Simulation summary

Q: What does HSE06-D3(BJ)//r²SCAN+rVV10 give for the reaction O-AlBr2* + H2O → O-AlBr(OH)* + HBr (co-reactant's ligand exchange; following O-H* + AlBr3 → O-AlBr2* + HBr; the grafted Al is bonded to one O and one OH of the surface) on OH-terminated α-cristobalite SiO2(101) with 4.9 OH nm⁻² as single silanols (1.63 nm² supercell)?
A: The calculated thin-slab E_g including surface states prior to reaction is 6.64 eV, the E_HOMO − E_vac of the slab before the reaction step is -8.39 eV, the vacuum-aligned lowest empty level of the slab before the surface reaction is -1.75 eV, the calculated thin-slab band gap including surface states after the reaction and removal of any gaseous product is 6.36 eV, the energy of the slab's highest occupied state with respect to vacuum after reaction and desorption of any gaseous byproduct is -8.17 eV and the slab ε_LUMO referenced to the vacuum level (after the step, any evolved gas removed) is -1.81 eV.

Task: estimate the r²SCAN+rVV10 result for the etch step (*Si)2(*SiF)SiF + F(g) → (*Si)2SiF2 + *SiF• (F• breaking the Si-Si dimer bond) on Si(100)-(2×1), with one F on each dimer atom (1.18 nm² cell).
Answer: ZPE correction to the reaction energy (separated reactants → product) 0.06 eV

Q: What does LDA on r²SCAN+rVV10 geometries give for a short-circuited Ru(0001)/Hf0.5Zr0.5O2(111)/Ru(0001) capacitor with a polar Pca2_1 film (6 cation planes thick, ordered alloy, hcp Ru strained to fit the film, abrupt single-domain model, polarization counted from cubic fluorite, with Zn in place of all the outermost cations and 1 O removed for each outermost cation at its top interface) (remark: not checked against measurements)?
A: The difference in electron barrier height averaged over both contacts (upward minus downward polarisation) is -0.20 eV and the net energy change on reversing the polarization from down to up is -0.39 J m⁻².

Task: estimate the DFT (PBEsol) result for the polar Pca2₁ phase of ZrO2 with 6.25 cat.% Y and Cl on 3.12% of anion sites (stress-free, one Zr30Y2O62Cl2 SQS, monodomain, 1 = long axis, 3 = polarization direction with fluorite as the nonpolar reference) (remark: not checked against measurements).
Answer: stiffness tensor element c11 343 GPa, stiffness tensor element c22 338 GPa, stiffness tensor element c33 325 GPa, stiffness tensor element c23 112 GPa, stiffness tensor element c13 100 GPa and stiffness tensor element c12 137 GPa

Task: estimate the r²SCAN with a full core hole result for an O atom (neighbours Zn at 1.93 Å (which has 4 O), Zn at 1.93 Å (4 O), In at 2.02 Å (4 O)) in amorphous In-Zn oxide (In:Zn = 1:3) (defect-free, quenched sample 6, 1 eV broadening, energy scale calibrated to ZnO's measured peak) (remark: such values missed their lab check; a learned potential made the glass).
Answer: oxygen K-edge XAS onset (0.25 Mb cross-section threshold) 531.35 eV, O K-edge XAS centroid (528–548 eV) 538.60 eV, location of the 1st of 2 maxima in the O K-edge absorption cross-section 536.1 eV and energy position of oxygen K-edge XANES peak 2 of 2 543.3 eV

Q: What does DFT (r2SCAN) give for B at the Ir(111)/TiN(001) coincidence interface (most energetically favourable site, 1 impurity atom per 1.02 nm², cell matching 16:11, misorientation 4.3°, strain on TiN 3.6%/0.3%) (remark: an idealized interface, with no sites tried inside the TiN)?
A: The distance between the boron solute and its closest nitrogen neighbor is 1.42 Å, the atoms-in-molecules (AIM) charge of the B solute atom is 0.95 e and the Voronoi cell volume of the B solute is 8.9 Å3.

Task: estimate the HSE06-D3(BJ)//r²SCAN+rVV10 result for the reaction O-H* + AlMe2Cl → O-AlMeCl* + CH4 (first ligand exchange) on amorphous HfO2 with 6.7 OH per nm² (1.19 nm² cell) (remark: not checked against measurements; includes a rearrangement of the surface; one patch of a glass that a learned potential made; other bonds change too).
Answer: E_ads before reaction (negative = bound) -2.20 eV

Task: estimate the PBE0-D3(BJ) on r²SCAN+rVV10 geometries result for the reaction B-O + HCl → B-Cl + H-O of one molecule with one B-O bond in borosilicate glass with four B to 15 Si (modelled as Si30B8O72) (at one 1.37 Å bond picked as typical, with the attacked B bonded to 3 O, and the leaving O to 1 B and 1 Si at an angle of 131° to the bond) (remark: the glass is a bond-switching model).
Answer: calculated supercell bandgap at the Γ point prior to insertion of the molecule 8.24 eV, calculated zone-centre energy gap of the cell before the neighbouring molecule reacts 8.01 eV and calculated zone-center band gap of the reacted supercell 8.04 eV

Q: What does r²SCAN+rVV10 give for the ligand transfer F* + AlCl(CH3)2 → Cl* + AlF(CH3)2, which hands Cl to a top Mg atom (originally bonded to 5 F) on MgF2(110) facet (1.58 nm² surface cell) (remark: not checked against measurements; the ligand ends on another atom)?
A: The ΔE_r from isolated reactants to desorbed products is 0.13 eV.

Q: What does PBEsol on r²SCAN geometries give for Cd diffusion by exchange with a vacancy in hafnium mononitride (space group Fm-3m) (substitutional on the Hf site, paired with V_Hf) (remark: not checked against measurements; activation energies built on it missed their lab check)?
A: The barrier to long-range 3D migration is 4.38 eV and the peak energy of the highest impurity–vacancy exchange step, measured from the most strongly bound impurity–vacancy pair is 1.18 eV.

Q: What does HSE06-D3(BJ)//r²SCAN+rVV10 give for the etch reaction 1/2 Al2O3(s) + 3 HCl(g) + NMe3(g) → AlCl3(NMe3)(g) + 1.5 H2O(g) of Al2O3 bulk phase (space group R-3c) (remark: only r2SCAN+rVV10 has a lab check's verdict)?
A: The overall reaction energy per atom removed is -0.35 eV.

Q: What does RPBE give for W diffusion along the Σ9 (114)[1-10] symmetric tilt grain boundary in bcc Mo (remark: the same calculation in r2SCAN missed its lab check)?
A: The Arrhenius activation energy for diffusion along [1-10], including any point-defect formation term is 2.47 eV, the Arrhenius activation energy for diffusion along [22-1], including any point-defect formation term is 2.57 eV, the activation energy difference relative to bulk diffusion, along the easiest direction is -1.74 eV and the Q_gb,min − Q_bulk + E_seg is -1.74 eV.